First-principles data

Calculations on a defect pair of aluminum-site gallium and aluminum-site magnesium (Ga_Al–Mg_Al) in aluminium nitride (AlN) (charge 0, spin 1/2, about Cs symmetry, nucleus: Al with 4 N at 1.87 to 1.90 Å, 1.9 Å from the atom with the most spin, mean of 2 alike) with HSE06 (remark: the isotropic part lacks core polarization) yield an isotropic component of the aluminum-27 hyperfine interaction of -26.0 MHz and a ²⁷Al anisotropic hyperfine constant b (A∥ = a + 2b) of 1.02 MHz.

With r²SCAN ΔSCF, we obtain for an Al atom (bonded to 3 O at 1.84 to 1.87 Å; 1.6 Å from the defect's centre; 3.6 Å into the amorphous Al2O3 from the electrode's outer plane) at an O vacancy (2.2 Å into the amorphous Al2O3 from the electrode's outer plane) in a stack of amorphous Al2O3 film with TiN(001) top and bottom electrodes (remark: atoms' shifts narrowly missed their lab check; one small model of the interface; the stack has a lower, rebuilt form; the shift's zero is unsure by a few tenths of an eV; the frozen core made Al's shifts 12% off in test molecules) a shift in the aluminum 2p core-electron binding energy from its mean between 3 and 5.5 Å from the metal in defect-free amorphous Al2O3 of -0.81 eV.

Calculations on the etch step (*Ge)(*GeH)2Ge• + ClF3(g) → (*Ge)(*GeH)2GeF + ClF2(g) (the dangling bond taking F from ClF3) on H-terminated Ge(110) (one H per surface Ge atom) (1.36 nm² cell) with r²SCAN+rVV10 (remark: not checked against measurements; other bonds change too) yield a reaction energy from separated reactants to adsorbed products of -4.82 eV.

With HSE06-D3(BJ)//r²SCAN+rVV10, we obtain for the reaction Y-O-H* + SiCl4 → Y-O-SiCl3* + HCl (next cycle's ligand exchange; following O-H* + YCp3 → O-Y(C5H5)2* + CpH and then O-Y(C5H5)2* + H2O → O-Y(C5H5)(OH)* + CpH and then O-Y(C5H5)(OH)* + H2O → O-Y(OH)2* + CpH; the grafted Y is bonded to three O and one OH of the surface) on α-cristobalite SiO2(101) surface with 4.9 single silanol groups/nm² (1.63 nm² cell) (remark: a surface group had already gained or lost an atom, unlike in the equation; the starting fragment isn't quite the equation's) a computed initial band gap Eg of the thin slab with its surface states of 6.60 eV, an energy of the slab's highest occupied state with respect to vacuum prior to reaction of -7.75 eV, a vacuum-aligned lowest empty level of the slab before the surface reaction of -1.15 eV, a computed final-state band gap Eg of the thin slab (with surface states, without any gas-phase product) of 7.01 eV, a highest occupied level of the slab relative to the vacuum level after the reaction and removal of any gaseous product of -8.36 eV and a vacuum-referenced LUMO level of the slab after the step and desorption of any gaseous product of -1.35 eV.

Calculations on gaseous GeHMe3 (name: trimethylgermane) with binary-encounter-Bethe (BEB) theory on G0W0 levels//ωB97X-D3(BJ) (remark: this method missed its lab check) yield a peak value of the total electron ionisation cross-section Q_ion of 13.8 Å².

With LAK on r²SCAN geometries, we obtain for an O atom (bonded to 3 Ga; 2.76 Å from the defect) at interstitial H (charge -1; as H on metal; nearest metals Ga at 1.6 Å, Ga at 1.9 Å, Ga at 2.9 Å, Ga at 3.0 Å and Ga at 3.4 Å) in amorphous Ga2O3 (remark: such values missed their lab check; a learned potential made the glass; usually not the lowest form at this charge; includes a lasting rearrangement of the glass) a ¹⁷O quadrupolar coupling constant C_Q of 3.54 MHz.

Calculations on one Cl2 molecule on free-standing monolayer h-BN with a pyrene-shaped 16-atom pore (four fused rings) whose 10 edge atoms are each terminated by one H (the relaxed defect's two sides differ, and one is called the upper, in its physisorption well on the way in from above) with r²SCAN+rVV10 (remark: the molecule can also react with the sheet) yield a largest sheet-atom displacement of 0.30 Å and a total spin magnetic moment of 0.00 μB.

Calculations on zinc-site germanium (Ge_Zn) in zinc telluride (ZnTe) (net spin 1 μB at charge +1 and 0 μB at charge 0) with HISS yield a generalized coordinate change ΔQ, charge states +1/0 of 3.18 amu^½ Å and a largest atomic displacement between the +1 and 0 charge states of 0.12 Å.

With RPBE//rev-vdW-DF2, we obtain for the step AlH(CH3)2I* + Cu* -> Al(CH3)2I* + CuH* over Al/Cu-terminated η2-CuAl(001), axes b < c < a (remark: this method puts whole depositions too far uphill) a reaction energy with each species adsorbed separately of -0.39 eV.

With optB88-vdW//rev-vdW-DF2, we obtain for the reaction Zr(N(CH3)2)* → Zr(CH3NCH2)* + H* on Al-terminated D023-ZrAl3(110) (remark: this method puts whole depositions too far uphill) a reaction energy with each species adsorbed separately of 0.26 eV.

Calculations on Pt on Si's site next to interstitial F in diamond cubic Si in Fd-3m (net spin 1 μB at charge 0 and 0 μB at charge -1, in a metastable form at charge 0) with HISS yield a generalized coordinate change ΔQ, charge states 0/-1 of 1.98 amu^½ Å and a largest atomic displacement between the 0 and -1 charge states of 0.12 Å.

Calculations on the band of the symmetric W-F stretch of F bonded to Mo and W (one mode per cell) at the reacting site after the step WF5* → WF4* + F* (earlier: WF6 dissociates at its bond to F) on pristine Mo(110) slab (1.1 nm² cell) with r²SCAN+rVV10 (remark: not checked against measurements; other bonds also changed, which the equation doesn't show; the product may have lower forms) yield an IR intensity per cell with the field normal to the surface of 11 km/mol.

With one-shot HSE06 on r²SCAN+rVV10 orbitals and geometries, we obtain for a Pca2_1 HfO2 (010) slab in vacuum (4 cation layers) (polar axis c, with 2 × (O replaced by 2 F) on each face per 26 Å² cell) (remark: not checked against measurements; it may have no barrier to the lower form; only metastable) a surface energy γ (mean of both faces, relative to the crystal and free HF and H2O at 0 K) of -0.93 J/m2 and an excess energy over the bulk monoclinic (P21/c) polymorph and free HF and H2O molecules at 0 K of -307.9 meV per cation.

Calculations on the aqueous cleavage of the Ge-Ge bond of Ge(OGeH3)2(GeH3)-GeH3 (a cluster model of germanium under its native oxide) by OH⁻ (3 further explicit waters, etchant at 1 mol/L, associative path) with ωB97M-V/SMD//B3LYP-D4 (remark: this method missed its lab check) yield a free energy of the product complex with respect to the isolated reactants at 25 °C of -2.0 kJ/mol.

Calculations on an O atom (bonded to 1 Ga and 3 Zn; 3.26 Å from the defect) at an O vacancy holding two H (charge 0; as two H on metals; the missing O was bonded to 2 In, 1 Ga and 1 Zn; nearest metals In at 2.0 Å, In at 2.2 Å, Ga at 2.3 Å, Zn at 2.8 Å and Ga at 3.3 Å) in amorphous In-Ga-Zn oxide (In:Ga:Zn = 3:1:2) with HSE06 on r²SCAN geometries (remark: such values missed their lab check; a learned potential made the glass; includes a lasting rearrangement of the glass) yield a ¹⁷O quadrupolar coupling constant C_Q of 1.58 MHz.

Calculations on the aqueous equilibrium [Mg(C3H3O4)(H2O)4]⁺ ⇌ [Mg(C3H2O4)(H2O)4] + H⁺ (ligand, in any protonation state: malonate) with ωB97M-V/C-PCM//B3LYP-D4 with no outer waters and a literature proton hydration energy (remark: the same calculation in ωB97M-V/SMD missed its lab check) yield a dissociation constant (pKa, 25 °C) of 1.2.